Calculations on an O atom (bonded to 3 Si at 1.75 to 1.92 Å; 2.6 Å from the defect's centre; 1.6 Å into the Si from the interface) at interstitial H (charge +1; 0.4 Å into the amorphous SiO2 from the interface) in a stack of SiO2 on Si(001) under 1.5% biaxial tension with HSE06 ΔSCF (remark: atoms' shifts narrowly missed their lab check; one small model of the interface; includes a wider rearrangement of the stack; includes this model's interface dipole) yield a core-level O 1s binding-energy shift (relative to the mean line inside the amorphous SiO2 without the defect) of 0.46 eV. With r²SCAN ΔSCF on r²SCAN+rVV10 geometries, we obtain for an O atom (bonded to 3 Ru of the surface; one of 3 alike) of reacted O3 (split into 3 × O (on Ru)) on bare Ru(0001) surface (θ = 0.99 nm⁻²) (remark: not checked against measurements; other products may be lower) a core-level O 1s binding-energy shift (relative to O bonded to O in gaseous O3, after adding the adsorbate-free surface's work function) of -6.56 eV, an initial-state part of the O 1s shift (relative to O bonded to O in gaseous O3, after adding the adsorbate-free surface's work function) of -1.43 eV and a final-state (screening) part of the O 1s shift (relative to O bonded to O in gaseous O3, after adding the adsorbate-free surface's work function) of -5.13 eV. With HSE06 ΔSCF on r²SCAN geometries, we obtain for an O atom (neighbours Ga at 1.88 Å (which has 3 O), Ga at 1.88 Å (4 O), Zn at 2.08 Å (4 O), Zn at 2.34 Å (4 O); 2.84 Å from the defect) at an O vacancy holding one H (charge +1; as H on metal; the missing O was bonded to 1 In, 1 Ga and 1 Zn; nearest metals Ga at 1.5 Å, Zn at 2.4 Å, In at 3.3 Å, Zn at 3.4 Å and Zn at 3.4 Å) in low-density amorphous structure of InGaZnO$_{4}$ at 5.24 grams per cubic centimetre (remark: not checked against measurements; a learned potential made the glass; without the cell's charged background, about 0.2 eV higher per unit of positive charge) a core-level O 1s binding-energy shift (relative to its element's mean in the defect-free film) of 0.70 eV. With HSE06 ΔSCF on r²SCAN geometries, we obtain for a substitutional nitrogen dopant adjacent to a substitutional oxygen dopant in C (Fd$\bar{3}$m, #227) (charge -1, atom: O with 2 C at 1.37 Å, part of the defect) (remark: such values missed their lab check) a core-level O 1s binding-energy shift (relative to interstitial O at charge 0) of -1.34 eV. Calculations on tin at the zirconium position in monoclinic ZrO$_{2}$ (charge -2, atom: O with 3 Zr at 2.11 to 2.19 Å and 1 Sn at 2.60 Å, 2.6 Å from the defect) with PBEsol ΔSCF on r²SCAN geometries (remark: such values missed their lab check) yield a core-level O 1s binding-energy shift (relative to the same site in the perfect crystal) of -0.84 eV and a core-level O 1s binding-energy shift (relative to the mean over O's sites in the perfect crystal) of -0.62 eV. Calculations on an O atom (bonded to 3 Mo of the surface) of reacted CO2 (split into O (on Mo) and CO (on Mo)) on bare Mo(110) surface (θ = 0.89 nm⁻²) with RPBE ΔSCF on r²SCAN+rVV10 geometries (remark: not checked against measurements; other products may be lower) yield a core-level O 1s binding-energy shift (relative to O bonded to C in gaseous CO2, after adding the adsorbate-free surface's work function) of -6.47 eV. With PBEsol ΔSCF on r²SCAN+rVV10 geometries, we obtain for an O atom (bonded to H and C; donating an H bond to O) of intact adsorbed CF3COOH on bare α-Al$_{2}$O$_{3}$ (0001) substrate (θ = 0.73 nm⁻²) (remark: not checked against measurements; at best metastable, as a reacted form is lower; a bond of the surface opens) a core-level O 1s binding-energy shift (relative to O bonded to H and C in gaseous CF3COOH) of -3.98 eV. Calculations on an O atom (bonded to C, and to Cu of the surface) of intact adsorbed acetic acid on bare Cu(111) surface (θ = 1.14 nm⁻²) with RPBE ΔSCF on r²SCAN+rVV10 geometries (remark: not checked against measurements) yield a core-level O 1s binding-energy shift (relative to O bonded to C in gaseous AcOH, after adding the adsorbate-free surface's work function) of -1.41 eV. With PBEsol ΔSCF on r²SCAN+rVV10 geometries, we obtain for an O atom (in C9H17HfN2O3; bonded to O and C; accepting an H bond from O) of the adsorbed product of the step O-Hf(C5H5)(NMe2)2* + O3 → O-Hf(NMe2)2(C5H5O3)* (earlier: HfCp(NMe2)3 binds at O-H and loses NMe2 as HNMe2) on (101) face of alpha-cristobalite SiO$_{2}$ carrying 4.9 hydroxyls per square nanometre as single silanols (θ = 0.61 nm⁻²) (remark: not checked against measurements; the product may have lower forms; less sure, as electrons probably drifted into a level that the hole pulls down) a core-level O 1s binding-energy shift (relative to O bonded to O in gaseous O3) of -2.57 eV. With LAK ΔSCF on r²SCAN geometries, we obtain for an O atom (neighbours In at 2.09 Å (which has 5 O), In at 2.12 Å (4 O), In at 2.18 Å (6 O), In at 2.53 Å (6 O); 2.87 Å from the defect) at interstitial H (charge -1; as H on metal; nearest metals In at 1.7 Å, Zn at 2.3 Å, Ga at 3.0 Å, In at 3.4 Å and In at 3.4 Å) in In-Ga-Zn oxide (amorphous, 2:1:1 metal atomic ratio) (remark: not checked against measurements; a learned potential made the glass; usually not the lowest form at this charge; without the cell's charged background, about 0.2 eV higher per unit of positive charge) a core-level O 1s binding-energy shift (relative to its element's mean in the defect-free film) of -0.82 eV. With r²SCAN ΔSCF on HSE06 geometries, we obtain for an O atom (bonded to 1 Al at 1.80 Å, 1 Ga at 1.83 Å and 1 In at 2.14 Å; 2.6 Å from the defect's centre; 0.4 Å into the amorphous Al2O3 from the interface) at an O vacancy with added F (charge +1; 2.3 Å into the amorphous Al2O3 from the interface) in a stack of amorphous Al2O3 on amorphous InGaZnO4 (remark: atoms' shifts narrowly missed their lab check; one small model of the interface) a core-level O 1s binding-energy shift (relative to the same atom without the defect) of 0.45 eV. With HSE06 ΔSCF on r²SCAN geometries, we obtain for an O atom (neighbours Zn at 1.94 Å (which has 4 O), In at 2.15 Å (4 O), In at 2.21 Å (5 O), In at 2.30 Å (5 O); 2.46 Å from the defect) at an O vacancy holding two H (charge 0; as two H on metals; the missing O was bonded to 3 In; nearest metals In at 1.7 Å, In at 2.3 Å, In at 2.3 Å, In at 3.1 Å and In at 3.6 Å) in In-Ga-Zn oxide (amorphous, 10:1:1 metal atomic ratio) (remark: not checked against measurements; a learned potential made the glass) a core-level O 1s binding-energy shift (relative to its element's mean in the defect-free film) of 0.38 eV. With HSE06 ΔSCF on r²SCAN geometries, we obtain for an O atom (neighbours Zn at 1.99 Å (which has 4 O), In at 2.12 Å (5 O), In at 2.21 Å (5 O), In at 2.25 Å (6 O)) in In-Ga-Zn oxide (amorphous, 2:2:1 metal atomic ratio) (pristine, quenched model 5) (remark: not checked against measurements; a learned potential made the glass) a core-level O 1s binding-energy shift (relative to its element's mean in the defect-free film) of 0.00 eV. With PBEsol ΔSCF on r²SCAN+rVV10 geometries, we obtain for an O atom (bonded to C and Hf, and to Ti of the surface; one of 4 alike) of intact adsorbed Hf(OMe)4 on clean TiN(100) (θ = 0.86 nm⁻²) (remark: not checked against measurements; the hole is probably overscreened in this small cell) a core-level O 1s binding-energy shift (relative to O bonded to C and Hf in gaseous Hf(OMe)4, after adding the adsorbate-free surface's work function) of -1.61 eV. With PBEsol ΔSCF on r²SCAN geometries, we obtain for an O atom (bonded to 4 Hf at 2.12 to 2.40 Å; 2.2 Å from the defect's centre; 4.0 Å into the monoclinic HfO2(010) from the electrode's outer plane) at an O vacancy (1.9 Å into the monoclinic HfO2(010) from the electrode's outer plane) in a stack of monoclinic HfO2(010) between Mo(110) electrodes with 5.6 more O per nm² (remark: atoms' shifts narrowly missed their lab check; one small model of the interface) a core-level O 1s binding-energy shift (relative to the same atom without the defect) of 0.14 eV, an initial-state part of the O 1s shift (relative to the same atom without the defect) of 0.33 eV and a final-state (screening) part of the O 1s shift (relative to the same atom without the defect) of -0.19 eV. With PBEsol ΔSCF on r²SCAN+rVV10 geometries, we obtain for an O atom (bonded to C, and to Si of the surface) of intact adsorbed Mo(CO)6 on uncovered (111) face of CoSi$_{2}$ with a terminal silicon–cobalt–silicon trilayer (θ = 0.91 nm⁻²) (remark: not checked against measurements; at best metastable, as a reacted form is lower) a core-level O 1s binding-energy shift (relative to O bonded to C in gaseous hexacarbonylmolybdenum, after adding the adsorbate-free surface's work function) of -2.49 eV. Calculations on an O atom (bonded to 2 Si at 1.62 to 1.64 Å with an angle of 136°; 2.9 Å from the defect's centre; 6.3 Å into the amorphous SiO2 from the interface) at an O vacancy with added NH (charge 0; 6.3 Å into the amorphous SiO2 from the interface) in a stack of simulation model 2 of a non-crystalline SiO$_{2}$ layer over non-crystalline InGaZnO$_{4}$ with r²SCAN ΔSCF on HSE06 geometries (remark: atoms' shifts narrowly missed their lab check; one small model of the interface) yield a core-level O 1s binding-energy shift (relative to the same atom without the defect) of -0.21 eV. Calculations on an O atom (bonded to 1 Ga at 1.84 Å, 1 Zn at 2.01 Å and 2 In at 2.24 to 2.30 Å; 4.9 Å into the amorphous In3GaZn2O8 from the interface) in a stack of amorphous Al2O3 on amorphous In3GaZn2O8 with PBEsol ΔSCF on HSE06 geometries (remark: atoms' shifts narrowly missed their lab check; one small model of the interface) yield a core-level O 1s binding-energy shift (relative to the mean line inside the amorphous In3GaZn2O8) of 0.49 eV, an initial-state part of the O 1s shift (relative to the mean line inside the amorphous In3GaZn2O8) of 0.39 eV and a final-state (screening) part of the O 1s shift (relative to the mean line inside the amorphous In3GaZn2O8) of 0.10 eV. With r²SCAN ΔSCF on HSE06+D3(BJ) geometries, we obtain for an O atom (bonded to 1 H at 0.95 Å and 2 Al at 1.77 to 1.98 Å; 3.0 Å from the defect's centre; 2.2 Å into the amorphous Al2O3 from the interface) at an O dangling bond (backed by one Al) with F in place of the O (charge 0; 0.8 Å into the amorphous Al2O3 from the interface) in a stack of amorphous Al$_{2}$O$_{3}$ film on a monolayer of MoS$_{2}$ (remark: atoms' shifts narrowly missed their lab check; one small model of the interface) a core-level O 1s binding-energy shift (relative to the mean line inside the amorphous Al2O3 without the defect) of 1.57 eV. Calculations on an O atom (bonded to H and C, and to Al of the surface) of intact adsorbed EtOH on bare Al(111) surface (θ = 0.91 nm⁻²) with r²SCAN ΔSCF on r²SCAN+rVV10 geometries (remark: not checked against measurements) yield a core-level O 1s binding-energy shift (relative to O bonded to H and C in gaseous EtOH, after adding the adsorbate-free surface's work function) of -0.55 eV, an initial-state part of the O 1s shift (relative to O bonded to H and C in gaseous EtOH, after adding the adsorbate-free surface's work function) of 2.67 eV and a final-state (screening) part of the O 1s shift (relative to O bonded to H and C in gaseous EtOH, after adding the adsorbate-free surface's work function) of -3.22 eV. Calculations on an O atom (neighbours Ga at 1.84 Å (which has 4 O), Ga at 1.84 Å (4 O), In at 2.20 Å (6 O)) in amorphous In-Ga-Zn oxide (In:Ga:Zn = 4:2:3) (defect-free, quenched sample 3) with r²SCAN ΔSCF (remark: not checked against measurements; a learned potential made the glass) yield a core-level O 1s binding-energy shift (relative to its element's mean in the defect-free film) of 0.35 eV. With HSE06 ΔSCF on r²SCAN geometries, we obtain for beryllium at the hafnium position in monoclinic HfO$_{2}$ (charge -2, atom: O with 1 Be at 1.53 Å and 2 Hf at 2.05 to 2.11 Å, 1.5 Å from the defect) (remark: such values missed their lab check) a core-level O 1s binding-energy shift (relative to the same site in the perfect crystal) of -0.27 eV and a core-level O 1s binding-energy shift (relative to the mean over O's sites in the perfect crystal) of -0.53 eV. Calculations on an O atom (bonded to 4 Al at 1.88 to 2.19 Å; 3.4 Å into the amorphous Al2O3 from the interface) in a stack of Al2O3 on Ga-terminated GaAs(001) with r²SCAN ΔSCF on HSE06 geometries (remark: atoms' shifts narrowly missed their lab check; one small model of the interface) yield a core-level O 1s binding-energy shift (relative to the mean line inside the amorphous Al2O3) of -0.01 eV. With PBEsol ΔSCF on HSE06 geometries, we obtain for an O atom (bonded to 1 Hf at 2.00 Å and 2 In at 2.18 to 2.29 Å; 0.3 Å into the InAs from the interface) in a stack of HfO2 on In-terminated InAs(001) (remark: atoms' shifts narrowly missed their lab check; one small model of the interface; includes this model's interface dipole) a core-level O 1s binding-energy shift (relative to the mean line inside the amorphous HfO2) of -1.14 eV, an initial-state part of the O 1s shift (relative to the mean line inside the amorphous HfO2) of -0.39 eV and a final-state (screening) part of the O 1s shift (relative to the mean line inside the amorphous HfO2) of -0.75 eV.